Computed values

Within DFT-HSE06, CaHfO3 (R-3) is found to have a theoretical band gap of 6.68 eV.
barium zirconium borate (BaZr(BO3)2) (#166) was studied in DFT-HSE06, where its theoretical band gap equals 5.68 eV.
LiTeO2Br (#11) was studied in DFT-HSE06, where its theoretical band gap equals 3.52 eV.
Ag2InBSe4 (#82) was studied in r2SCANh, where its theoretical band gap equals 1.55 eV.
TlLu2AgSe4 (R-3m) was studied in DFT-HSE06, where its theoretical band gap equals 1.91 eV.
Fe3O3(AsO4) (#160) was studied in r2SCAN+U, where its theoretical band gap equals 2.82 eV.
Lu3RhO6 (#148) was studied in DFT-HSE06, where its theoretical band gap equals 3.89 eV.
Within DFT-HSE06, LiAgTe (F-43m) is found to have a theoretical band gap of 1.62 eV.
Within DFT-HSE06, TlAlTe2 (#119) is found to have a theoretical band gap of 0.90 eV.
Experiment gives PbF2 (Fm-3m) a band gap of 5.0 eV (CaF2 type, approximate). Within DFT-HSE06, β-lead fluoride is found to have a theoretical band gap of 5.74 eV.
Within DFT-HSE06, MgPdTe (#216) is found to have a theoretical band gap of 0.00 eV.
Within DFT-HSE06, calcium peroxide (CaO2) (#15) is found to have a theoretical band gap of 5.17 eV.